Relaxed structures from a DFT study of these cases:
- a Ga dangling bond (backed by three N) with added Cl near the interface of SiO2 on the polar faces of Al0.25Ga0.75N
- a Ga dangling bond (backed by three N) near the interface of SiO2 on the polar faces of Al0.25Ga0.75N

They can include metastable forms and reference structures, such as a clean host or a free molecule. Learned potentials proposed many of the starting structures, and made any amorphous part.

A periodic cell (Al20ClGa59H5N75O73Si33, charge -2), relaxed in r2SCAN:
266
Lattice="11.4786 0 0 -0.4415 11.4701 0 0.8757 -0.6175 24.9292" pbc="T T T"
N 2.254 8.863 0.418
N 8.448 7.209 0.487
N 4.585 11.073 0.549
N 9.353 4.18 0.641
N 5.386 7.951 0.649
N 6.199 4.915 0.711
N 3.258 5.738 0.676
N 0.113 6.465 0.659
N 7.173 1.925 0.831
N 0.989 3.413 0.81
N 10.704 9.579 0.809
N 7.738 10.346 0.797
N 1.818 0.423 0.851
N 10.327 1.157 0.894
N 4.085 2.72 0.923
Ga 7.984 5.428 1.238
Ga 1.876 7.045 1.237
Ga 10.249 7.729 1.216
Ga 4.054 9.315 1.195
Ga 6.746 0.104 1.324
Ga 3.699 0.865 1.272
Ga 11.107 4.718 1.305
Ga 7.171 8.542 1.297
Al 0.998 10.076 1.268
Al 0.544 1.678 1.438
Ga 8.96 2.415 1.375
Ga 2.74 3.998 1.399
Al 4.977 6.195 1.352
Al 9.437 10.874 1.403
Ga 5.861 3.191 1.48
N 3.681 0.873 3.24
N 11.117 4.709 3.24
N 7.978 5.468 3.211
N 4.958 6.236 3.247
N 1.926 7.023 3.211
N 10.222 7.734 3.177
N 7.106 8.505 3.23
N 4.06 9.239 3.182
N 1.051 9.991 3.165
N 6.722 0.107 3.261
N 0.575 1.669 3.29
N 8.914 2.429 3.307
N 2.76 4.017 3.323
N 9.388 10.812 3.264
N 5.855 3.228 3.383
Ga 1.903 0.342 3.841
Ga 10.724 9.517 3.835
Ga 10.265 1.143 3.892
Ga 7.15 1.89 3.948
Ga 4.067 2.67 3.932
Ga 0.983 3.464 3.922
Ga 9.339 4.232 3.899
Al 6.265 4.994 3.914
Al 3.215 5.762 3.892
Ga 0.115 6.497 3.851
Ga 8.46 7.24 3.876
Al 5.373 8.003 3.857
Al 2.336 8.769 3.853
Ga 7.606 10.296 3.898
Ga 4.522 11.037 3.897
N 1.887 0.346 5.765
N 10.247 1.134 5.806
N 0.945 3.476 5.84
N 9.384 4.241 5.83
N 6.266 4.986 5.801
N 3.184 5.762 5.784
N 0.137 6.465 5.804
N 8.46 7.259 5.813
N 5.362 8.033 5.759
N 2.361 8.737 5.755
N 10.707 9.521 5.76
N 7.556 10.326 5.835
N 4.543 11.016 5.845
N 7.121 1.85 5.871
N 4.054 2.662 5.863
Ga 0.559 1.637 6.398
Ga 8.912 2.425 6.42
Al 11.123 4.72 6.436
Al 1.879 6.992 6.406
Ga 10.246 7.748 6.433
Al 4.086 9.265 6.446
Ga 1.003 10.023 6.404
Ga 9.367 10.798 6.416
Al 6.7 0.096 6.481
Ga 3.642 0.843 6.466
Ga 5.836 3.2 6.496
Ga 2.73 3.975 6.468
Ga 8.02 5.481 6.515
Ga 4.95 6.258 6.515
Ga 7.122 8.527 6.495
N 0.582 1.592 8.3
N 8.89 2.428 8.317
N 11.11 4.685 8.309
N 1.88 6.951 8.283
N 4.135 9.238 8.336
N 1.006 10.062 8.316
N 9.369 10.796 8.326
N 6.69 0.112 8.367
N 3.606 0.876 8.401
N 5.8 3.236 8.443
N 2.76 3.923 8.412
N 10.216 7.751 8.351
N 7.089 8.504 8.443
N 7.964 5.459 8.457
N 4.991 6.247 8.504
Ga 10.248 1.15 8.876
Al 4.063 2.648 8.95
Ga 0.084 6.485 8.94
Al 1.843 0.331 8.972
Ga 7.151 1.904 9.025
Ga 0.94 3.377 8.981
Ga 9.346 4.183 9.021
Ga 2.321 8.767 8.957
Ga 10.724 9.533 9.017
Ga 7.608 10.311 9.026
Ga 3.198 5.714 9.077
Ga 8.462 7.258 9.107
Ga 4.489 11.031 9.061
Al 6.26 4.964 9.161
Al 5.378 8.018 9.154
N 10.236 1.235 10.737
N 1.79 0.364 10.799
N 4.057 2.645 10.802
N 2.396 8.63 10.812
N 0.885 3.317 10.918
N 9.365 4.126 10.94
N 0.123 6.508 10.851
N 10.684 9.537 10.909
N 7.207 1.91 10.954
N 8.471 7.245 11.037
N 7.654 10.362 10.952
N 6.271 4.945 11.124
N 5.382 8.048 11.098
N 4.437 11.003 11.058
N 3.137 5.662 11.158
Al 1.831 7.001 11.318
Ga 3.508 0.876 11.42
Ga 2.66 3.783 11.447
Ga 9.499 10.92 11.381
Al 8.967 2.365 11.546
Ga 11.144 4.714 11.476
Ga 6.7 0.131 11.588
Al 0.484 1.465 11.553
Ga 5.8 3.088 11.588
Ga 8.129 5.439 11.703
Ga 10.271 7.805 11.681
Ga 7.211 8.592 11.713
Al 3.936 9.208 11.669
Ga 4.962 6.253 11.873
Ga 0.977 10.004 12.02
O 11.158 0.366 12.884
O 5.346 2.237 13.149
O 9.225 2.047 13.249
Cl 2.223 2.061 13.234
O 11.471 5.112 13.228
H 10.403 7.821 13.204
O 3.341 8.826 13.279
O 6.841 -0.084 13.358
O 8.78 5.317 13.406
O 7.482 8.948 13.497
O 5.018 6.207 13.728
Si 10.106 0.93 14.02
Si 10.187 5.26 14.183
Si 7.321 10.388 14.21
O 8.787 11.104 14.473
Si 5.426 2.489 14.722
Si 3.23 9.169 14.847
O 6.632 3.563 14.938
O 3.928 10.618 14.996
O 3.994 3.088 15.177
O 10.289 4.013 15.222
Si 4.444 6.453 15.216
O 10.269 6.543 15.214
O 10.985 1.527 15.255
O 3.092 5.514 15.397
O 4.038 7.975 15.566
O 6.531 10.307 15.639
O 5.742 1.234 15.697
O 1.357 3.445 15.718
O 1.847 9.258 15.737
Si 5.595 -0.358 15.917
Si 11.293 2.981 15.916
Si 2.875 3.983 15.89
O 8.04 5.474 16.112
Si 7.407 3.974 16.272
Si 9.17 6.626 16.377
O 5.454 6.183 16.483
O 8.706 8.188 16.545
O 10.959 9.625 16.679
O 8.44 2.833 16.77
Si 1.02 9.324 17.118
Si 9.509 9.35 17.347
O 4.707 10.749 17.429
O 10.913 2.922 17.514
O 3.206 3.866 17.452
O 6.338 4.031 17.51
O 8.626 10.689 17.612
O 9.757 6.224 17.843
Si 5.898 5.54 17.9
O 1.097 7.94 18.007
Si 9.389 2.842 18.087
O 1.519 10.523 18.143
O 7.201 6.153 18.692
Si 3.292 4.643 18.837
O 9.16 1.495 18.936
O 4.65 5.53 18.929
O 9.874 8.843 18.854
Si 5.416 -0.342 18.96
Si 8.555 0.003 18.954
O 2.009 5.604 18.987
Si 8.746 5.696 18.997
O 6.97 0.029 19.108
O 8.971 4.086 19.058
O 4.587 1.017 19.274
Si 1.525 7.099 19.331
Si 1.713 -0.387 19.656
O 2.1 1.169 19.887
O 3.34 3.461 19.918
O 4.551 9.832 19.865
O 2.783 7.848 20.015
O 11.209 10.851 20.056
Si 3.543 1.887 20.152
Si 9.999 9.791 20.161
O 8.667 10.687 20.271
O 9.17 6.37 20.397
O 11.794 6.877 20.413
Si 3.347 9.18 20.73
O 2.155 10.275 20.748
Si 10.382 7.115 21.152
O 10.193 8.713 21.332
O 4.173 1.908 21.639
O 5.778 -0.202 22.059
O 3.655 8.766 22.281
Si 5.192 1.172 22.623
O 10.225 6.515 22.69
O 6.165 8.656 23.112
O 5.336 4.23 23.177
O 11.477 4.251 23.246
O 1.568 7.321 23.187
O 10.163 1.927 23.339
O 8.752 4.11 23.319
O 2.732 4.735 23.297
O 6.386 1.967 23.383
O 7.414 6.288 23.369
O 8.169 -0.531 23.523
O 1.533 0.905 23.464
O 4.673 6.638 23.496
Si 2.668 8.416 23.54
O 8.734 8.368 23.507
Ga 5.985 10.388 23.496
Ga 1.154 5.589 23.641
O 1.913 9.873 23.649
O 10.306 10.388 23.577
Ga 6.992 3.749 23.706
Si 8.964 6.793 23.684
O 4.123 0.58 23.771
Si 10.177 3.473 23.756
Si 4.183 5.106 23.804
Si 6.145 7.258 23.802
Ga 11.26 0.623 23.852
Si 2.667 -0.057 24.028
Si 8.833 9.893 23.96
H 8.005 1.279 24.736
H 1.894 2.781 24.715
H 11.533 9.052 24.717
H 5.071 2.158 24.842

A periodic cell (Al20ClGa59H5N75O73Si33, charge -1, net moment 1 μB), relaxed in HSE06:
266
Lattice="11.4786 0 0 -0.4415 11.4701 0 0.8757 -0.6175 24.9292" pbc="T T T"
N 2.273 8.853 0.438
N 8.464 7.204 0.493
N 4.598 11.069 0.569
N 9.369 4.175 0.661
N 6.213 4.909 0.724
N 3.274 5.732 0.691
N 0.133 6.458 0.682
N 5.4 7.947 0.667
N 7.188 1.92 0.849
N 1.006 3.407 0.83
N 10.722 9.572 0.829
N 7.751 10.338 0.826
N 1.841 0.42 0.874
N 10.341 1.153 0.915
N 4.103 2.711 0.939
Ga 7.997 5.425 1.238
Ga 1.895 7.04 1.246
Ga 10.265 7.723 1.223
Ga 4.069 9.31 1.204
Ga 6.761 0.1 1.335
Ga 3.718 0.859 1.288
Ga 11.123 4.711 1.315
Ga 7.186 8.532 1.301
Al 1.017 10.07 1.272
Al 0.561 1.671 1.448
Ga 8.974 2.41 1.383
Ga 2.76 3.99 1.404
Al 4.993 6.189 1.359
Al 9.456 10.869 1.412
Ga 5.877 3.188 1.487
N 7.994 5.461 3.217
N 1.944 7.016 3.225
N 10.238 7.727 3.191
N 7.122 8.496 3.237
N 4.077 9.232 3.196
N 1.069 9.983 3.179
N 6.739 0.1 3.275
N 3.7 0.864 3.255
N 0.594 1.659 3.303
N 8.931 2.42 3.318
N 2.778 4.01 3.332
N 11.133 4.702 3.253
N 4.975 6.228 3.257
N 9.407 10.803 3.278
N 5.874 3.22 3.391
Ga 1.924 0.334 3.838
Ga 0.134 6.491 3.847
Ga 10.744 9.509 3.835
Ga 10.281 1.137 3.887
Ga 7.168 1.883 3.95
Ga 4.088 2.663 3.927
Ga 1.001 3.458 3.918
Ga 9.352 4.223 3.895
Al 6.282 4.984 3.914
Al 3.233 5.755 3.893
Ga 8.473 7.231 3.874
Al 5.391 7.994 3.855
Al 2.355 8.76 3.857
Ga 7.621 10.285 3.893
Ga 4.541 11.027 3.899
N 1.909 0.336 5.77
N 10.266 1.126 5.808
N 0.965 3.466 5.84
N 9.395 4.229 5.828
N 6.281 4.972 5.807
N 3.203 5.751 5.791
N 0.155 6.459 5.808
N 8.473 7.248 5.817
N 5.384 8.021 5.761
N 2.375 8.729 5.772
N 10.728 9.515 5.773
N 7.577 10.312 5.836
N 7.141 1.842 5.876
N 4.077 2.649 5.859
N 4.563 11.004 5.851
Ga 0.577 1.627 6.38
Ga 8.93 2.413 6.415
Al 11.135 4.709 6.409
Al 1.898 6.975 6.397
Ga 10.257 7.735 6.411
Al 4.111 9.251 6.431
Ga 1.024 10.025 6.396
Ga 9.38 10.795 6.399
Al 6.725 0.087 6.47
Ga 3.668 0.837 6.455
Ga 5.85 3.185 6.495
Ga 2.756 3.955 6.451
Ga 8.034 5.468 6.506
Ga 4.972 6.248 6.504
Ga 7.139 8.518 6.489
N 0.608 1.586 8.288
N 8.918 2.409 8.317
N 11.113 4.685 8.279
N 1.902 6.937 8.298
N 10.22 7.74 8.34
N 4.147 9.209 8.328
N 1.027 10.067 8.341
N 9.384 10.791 8.321
N 6.723 0.099 8.354
N 3.637 0.863 8.39
N 5.816 3.216 8.448
N 2.787 3.899 8.394
N 7.979 5.445 8.453
N 5.013 6.236 8.499
N 7.104 8.493 8.45
Al 1.892 0.374 8.945
Ga 10.281 1.143 8.876
Ga 0.953 3.387 8.923
Ga 0.083 6.466 8.904
Ga 2.357 8.743 8.872
Ga 10.705 9.518 8.935
Ga 7.173 1.891 9.015
Al 4.082 2.62 8.979
Ga 9.359 4.167 9.005
Ga 3.235 5.669 9.047
Ga 7.625 10.301 9.019
Ga 4.524 11.021 9.042
Ga 8.465 7.236 9.097
Al 6.275 4.943 9.15
Al 5.397 8.004 9.152
N 10.274 1.216 10.741
N 1.821 0.351 10.819
N 4.051 2.614 10.83
N 0.883 3.324 10.825
N 0.12 6.495 10.818
N 2.319 8.679 10.813
N 7.227 1.888 10.948
N 9.373 4.109 10.924
N 10.731 9.515 10.881
N 7.73 10.326 10.949
N 8.49 7.236 11.039
N 4.532 10.933 10.977
N 6.282 4.928 11.109
N 3.143 5.66 11.11
N 5.348 8.029 11.114
Al 1.829 6.95 11.234
Ga 1.033 10.032 11.23
Ga 2.648 3.754 11.427
Ga 9.537 10.922 11.411
Al 8.987 2.345 11.529
Ga 11.148 4.683 11.458
Ga 6.75 0.092 11.554
Al 0.5 1.498 11.572
Ga 5.805 3.066 11.579
Ga 3.652 0.82 11.712
Ga 8.131 5.41 11.69
Ga 10.284 7.749 11.673
Ga 7.215 8.577 11.712
Al 3.949 9.25 11.682
Ga 4.969 6.215 11.85
O 11.2 0.261 12.883
O 9.3 1.998 13.213
O 5.348 2.272 13.162
O 11.424 5.163 13.193
H 10.537 7.907 13.184
O 3.026 9.087 13.213
O 6.85 -0.117 13.326
Cl 1.89 2.397 13.255
O 8.755 5.29 13.395
O 7.473 8.926 13.491
O 4.982 6.204 13.694
Si 10.146 0.881 14.013
Si 10.158 5.249 14.178
Si 7.322 10.371 14.198
O 8.795 11.072 14.442
Si 5.38 2.477 14.742
Si 3.131 9.241 14.827
O 6.522 3.612 14.974
O 3.951 10.606 15.014
O 3.903 2.957 15.198
O 10.295 3.996 15.195
Si 4.381 6.432 15.173
O 10.215 6.543 15.192
O 10.988 1.504 15.255
O 3.084 5.432 15.337
O 3.889 7.948 15.382
O 6.539 10.298 15.625
O 5.771 1.221 15.684
O 1.785 9.355 15.748
O 1.322 3.427 15.849
Si 5.613 -0.364 15.929
Si 11.256 2.961 15.942
Si 2.853 3.933 15.917
O 7.976 5.521 16.084
Si 7.331 4.033 16.282
Si 9.123 6.652 16.362
O 5.36 6.27 16.483
O 8.692 8.221 16.537
O 10.919 9.673 16.701
O 8.364 2.892 16.763
Si 0.975 9.373 17.148
Si 9.47 9.38 17.364
O 4.726 10.747 17.436
O 10.822 2.909 17.518
O 3.257 3.913 17.46
O 6.275 4.116 17.518
O 8.578 10.71 17.634
O 9.702 6.238 17.822
Si 5.836 5.623 17.899
O 1.078 7.967 17.994
Si 9.3 2.873 18.089
O 1.482 10.554 18.177
O 7.155 6.23 18.667
O 9.062 1.532 18.937
Si 3.277 4.675 18.854
O 9.843 8.876 18.865
Si 5.384 -0.337 18.973
Si 8.509 0.024 18.977
O 8.892 4.124 19.05
O 1.975 5.618 18.979
O 4.611 5.598 18.952
Si 8.687 5.735 18.983
O 6.931 0.025 19.157
O 4.545 1.021 19.254
Si 1.489 7.114 19.319
Si 1.688 -0.365 19.695
O 2.087 1.185 19.935
O 3.326 3.478 19.919
O 4.504 9.843 19.87
O 2.741 7.859 20.011
O 11.185 10.871 20.088
Si 3.535 1.904 20.159
Si 9.97 9.818 20.175
O 8.65 10.725 20.287
O 9.126 6.402 20.378
O 11.75 6.903 20.39
Si 3.31 9.179 20.736
O 2.122 10.275 20.772
Si 10.342 7.133 21.137
O 10.152 8.727 21.335
O 4.203 1.921 21.627
O 5.789 -0.191 22.086
O 3.64 8.752 22.276
Si 5.199 1.183 22.632
O 10.197 6.52 22.667
O 6.156 8.657 23.139
O 5.359 4.258 23.183
O 1.576 7.317 23.223
O 11.479 4.27 23.271
O 2.752 4.73 23.32
O 10.186 1.932 23.363
O 6.38 1.981 23.402
O 8.766 4.114 23.351
O 7.414 6.289 23.386
O 1.541 0.893 23.503
O 4.671 6.649 23.526
O 8.726 8.364 23.54
Ga 5.999 10.391 23.509
O 8.182 -0.536 23.563
Si 2.684 8.405 23.557
O 10.315 10.377 23.625
Ga 7.003 3.754 23.712
Ga 1.178 5.583 23.66
Si 8.964 6.788 23.689
O 1.943 9.866 23.689
O 4.125 0.597 23.776
Si 10.191 3.477 23.775
Si 4.199 5.111 23.819
Si 6.15 7.258 23.82
Ga 11.268 0.616 23.869
Si 8.842 9.884 23.992
Si 2.685 -0.06 24.051
H 1.908 2.765 24.736
H 11.549 9.052 24.74
H 8.021 1.271 24.756
H 5.095 2.138 24.859

A periodic cell (Al20ClGa59H5N75O73Si33, charge -2), relaxed in HSE06:
266
Lattice="11.4786 0 0 -0.4415 11.4701 0 0.8757 -0.6175 24.9292" pbc="T T T"
N 2.26 8.854 0.431
N 8.45 7.204 0.492
N 4.585 11.066 0.565
N 9.354 4.174 0.652
N 6.199 4.907 0.719
N 3.261 5.729 0.684
N 0.118 6.457 0.672
N 5.388 7.945 0.663
N 7.173 1.919 0.845
N 0.991 3.404 0.823
N 10.707 9.571 0.82
N 7.737 10.337 0.816
N 1.823 0.415 0.866
N 10.326 1.152 0.907
N 4.087 2.709 0.934
Ga 7.984 5.423 1.241
Ga 1.88 7.038 1.245
Ga 10.252 7.722 1.223
Ga 4.056 9.307 1.205
Ga 6.747 0.098 1.336
Ga 3.701 0.857 1.288
Ga 11.109 4.71 1.313
Ga 7.173 8.532 1.305
Al 1.002 10.067 1.274
Al 0.545 1.67 1.447
Ga 8.96 2.41 1.383
Ga 2.744 3.988 1.405
Al 4.979 6.187 1.359
Al 9.441 10.867 1.41
Ga 5.861 3.186 1.488
N 11.117 4.701 3.245
N 7.978 5.46 3.213
N 1.927 7.014 3.216
N 10.222 7.724 3.182
N 7.106 8.496 3.235
N 4.061 9.232 3.188
N 1.053 9.981 3.171
N 6.721 0.099 3.27
N 3.682 0.864 3.25
N 0.576 1.659 3.297
N 8.914 2.421 3.313
N 2.76 4.009 3.327
N 4.958 6.227 3.251
N 9.389 10.803 3.27
N 5.855 3.22 3.39
Ga 1.904 0.332 3.843
Ga 10.726 9.507 3.835
Ga 10.264 1.135 3.892
Ga 4.068 2.663 3.936
Ga 0.983 3.457 3.923
Ga 9.339 4.224 3.901
Al 6.266 4.986 3.916
Al 3.215 5.755 3.896
Ga 0.116 6.489 3.854
Ga 8.459 7.231 3.879
Al 5.372 7.995 3.86
Al 2.338 8.758 3.857
Ga 7.604 10.287 3.899
Ga 4.522 11.027 3.902
Ga 7.151 1.882 3.951
N 1.886 0.335 5.764
N 10.246 1.125 5.804
N 0.944 3.465 5.838
N 9.381 4.232 5.829
N 6.265 4.977 5.801
N 3.184 5.751 5.785
N 0.136 6.456 5.803
N 8.459 7.25 5.813
N 5.362 8.023 5.758
N 2.36 8.727 5.756
N 10.707 9.512 5.758
N 7.556 10.316 5.834
N 4.541 11.007 5.846
N 7.12 1.841 5.871
N 4.053 2.652 5.864
Ga 0.558 1.626 6.392
Ga 8.911 2.415 6.416
Al 11.123 4.709 6.431
Al 1.88 6.981 6.405
Ga 10.245 7.74 6.43
Al 4.086 9.253 6.443
Ga 1.003 10.014 6.403
Ga 9.366 10.788 6.412
Al 6.7 0.086 6.477
Ga 3.639 0.833 6.464
Ga 5.834 3.191 6.491
Ga 2.728 3.964 6.465
Ga 8.018 5.473 6.511
Ga 4.949 6.249 6.511
Ga 7.12 8.518 6.491
N 0.578 1.582 8.291
N 8.887 2.418 8.311
N 11.107 4.673 8.301
N 1.881 6.938 8.281
N 10.215 7.741 8.345
N 4.133 9.227 8.329
N 1.005 10.05 8.313
N 9.366 10.785 8.32
N 6.687 0.104 8.361
N 3.604 0.865 8.395
N 5.8 3.228 8.434
N 2.757 3.911 8.405
N 7.962 5.45 8.45
N 7.087 8.494 8.437
N 4.989 6.237 8.497
Ga 10.245 1.139 8.863
Al 4.063 2.638 8.939
Ga 0.082 6.472 8.925
Al 1.839 0.322 8.967
Ga 7.147 1.895 9.015
Ga 0.937 3.365 8.97
Ga 9.342 4.173 9.01
Ga 2.321 8.756 8.953
Ga 10.724 9.523 9.013
Ga 7.604 10.301 9.014
Ga 4.487 11.019 9.048
Ga 3.2 5.699 9.069
Ga 8.459 7.248 9.098
Al 5.375 8.007 9.149
Al 6.258 4.955 9.154
N 10.228 1.224 10.723
N 1.787 0.371 10.787
N 4.062 2.636 10.788
N 0.121 6.493 10.834
N 2.412 8.597 10.801
N 7.201 1.899 10.943
N 0.877 3.313 10.904
N 9.36 4.118 10.927
N 10.663 9.527 10.899
N 7.646 10.354 10.936
N 8.468 7.233 11.026
N 4.432 10.995 11.038
N 6.268 4.935 11.114
N 3.135 5.637 11.139
N 5.383 8.037 11.09
Al 1.833 6.975 11.278
Ga 3.506 0.868 11.383
Ga 2.656 3.762 11.431
Ga 9.488 10.912 11.355
Al 0.479 1.462 11.529
Al 8.963 2.357 11.526
Ga 11.137 4.704 11.467
Ga 6.694 0.119 11.57
Ga 5.799 3.08 11.58
Ga 8.124 5.43 11.69
Ga 10.27 7.791 11.66
Ga 7.211 8.583 11.696
Al 3.932 9.199 11.656
Ga 4.956 6.242 11.855
Ga 0.945 9.996 12.089
O 11.166 0.385 12.87
O 9.221 2.048 13.226
Cl 2.239 2.084 13.206
O 5.343 2.264 13.155
O 11.447 5.113 13.215
H 10.429 7.802 13.188
O 6.82 -0.107 13.339
O 3.344 8.864 13.277
O 8.766 5.306 13.396
O 7.486 8.945 13.475
O 5.005 6.203 13.709
Si 10.102 0.936 13.995
Si 10.169 5.259 14.174
Si 7.319 10.382 14.184
O 8.781 11.106 14.425
Si 5.42 2.475 14.731
Si 3.224 9.163 14.849
O 6.607 3.564 14.959
O 3.929 10.599 15.04
O 10.959 1.528 15.245
O 3.981 3.024 15.221
O 10.287 4.019 15.217
Si 4.432 6.429 15.197
O 10.241 6.543 15.202
O 3.1 5.466 15.362
O 4.001 7.94 15.547
O 6.545 10.294 15.62
O 5.765 1.213 15.682
O 1.346 3.419 15.708
O 1.839 9.25 15.738
Si 5.616 -0.374 15.922
Si 11.279 2.976 15.907
Si 2.862 3.952 15.888
O 8.021 5.48 16.113
Si 7.39 3.982 16.282
Si 9.155 6.627 16.373
O 5.438 6.175 16.471
O 8.707 8.191 16.555
O 10.96 9.617 16.693
O 8.429 2.849 16.774
Si 1.021 9.313 17.122
Si 9.51 9.347 17.358
O 4.761 10.741 17.443
O 10.901 2.922 17.504
O 3.161 3.884 17.456
O 6.329 4.038 17.522
O 8.629 10.686 17.626
O 9.74 6.221 17.836
Si 5.885 5.548 17.893
O 1.104 7.929 18.01
Si 9.382 2.851 18.084
O 1.523 10.509 18.144
O 7.188 6.158 18.689
Si 3.284 4.643 18.843
O 9.156 1.503 18.93
O 4.635 5.54 18.917
O 9.875 8.847 18.864
Si 5.44 -0.355 18.976
Si 8.566 0.008 18.965
O 2.003 5.598 19.033
Si 8.732 5.697 18.99
O 6.987 0.021 19.148
O 8.965 4.09 19.058
O 4.602 0.998 19.281
Si 1.52 7.098 19.343
Si 1.729 -0.393 19.652
O 2.114 1.165 19.872
O 3.37 3.449 19.907
O 4.567 9.817 19.875
O 2.775 7.853 20.021
Si 3.558 1.876 20.146
O 11.233 10.834 20.068
Si 10.01 9.794 20.167
O 8.696 10.709 20.281
O 9.161 6.374 20.386
O 11.781 6.892 20.418
Si 3.354 9.175 20.734
O 2.18 10.284 20.744
Si 10.365 7.118 21.149
O 10.177 8.713 21.337
O 4.173 1.896 21.637
O 5.78 -0.201 22.087
O 3.65 8.757 22.285
Si 5.185 1.171 22.634
O 10.203 6.516 22.682
O 6.158 8.652 23.136
O 5.348 4.252 23.178
O 1.578 7.312 23.21
O 8.752 4.103 23.338
O 11.47 4.264 23.262
O 2.742 4.729 23.311
O 10.178 1.931 23.351
O 6.367 1.976 23.396
O 7.411 6.288 23.383
O 1.531 0.89 23.492
O 4.668 6.643 23.518
O 8.724 8.366 23.526
Ga 5.987 10.384 23.514
O 8.17 -0.537 23.553
Si 2.677 8.406 23.554
O 10.302 10.38 23.612
Ga 6.991 3.748 23.712
Ga 1.167 5.58 23.656
Si 8.959 6.791 23.691
O 1.927 9.864 23.671
O 4.117 0.583 23.781
Si 10.179 3.474 23.769
Si 4.189 5.108 23.815
Si 6.144 7.254 23.819
Ga 11.258 0.617 23.865
Si 2.67 -0.066 24.046
Si 8.831 9.885 23.985
H 1.894 2.763 24.729
H 11.536 9.051 24.731
H 8.005 1.27 24.752
H 5.078 2.137 24.854
